Calculated properties

DFT-r2SCAN predicts that Ga on Al's site in YAG (Y3Al5O12) [Ia-3d] (on the 24d site with 4 O neighbours at a mean 1.77 Å) has a distance from the Ga atom to its nearest neighbour, O (charge 0) of 1.84 Å and a displacement of the Ga atom from the lattice site (charge 0) of 0.00 Å.